the protonolysis reaction GaF3 + CH3CH(CH3)OH → Ga(CH3CH(CH3)O)F2 + HF in the gas phase was studied in ωB97M-V//ωB97X-D3(BJ), where its reaction enthalpy ΔH_r (298 K) equals 11.3 kJ mol⁻¹, its ΔG_rxn (100 °C, 1 bar) equals 21.8 kJ mol⁻¹, its ΔG_rxn (200 °C, 1 bar) equals 25.3 kJ mol⁻¹, its ΔG_rxn (300 °C, 1 bar) equals 28.8 kJ mol⁻¹ and its ΔG_rxn (400 °C, 1 bar) equals 32.2 kJ mol⁻¹.
Within PBE0-D3(BJ)/SMD//B3LYP-D4, aqueous-phase B–O bond breaking in the B(OH)F-OSi(OH)3 borosilicate-glass cluster model by anionic HF2⁻ with NH4⁺ (explicit solvation by 3 extra waters, 1 molar etchant in preassociated form, associative channel) (remark: this method missed its lab check; no saddle was found, so a constrained structure stands in for it) is found to have a relative Gibbs energy of TS3 (B-O scission, 25 °C, separated reactants = 0) of 24.2 kJ mol⁻¹.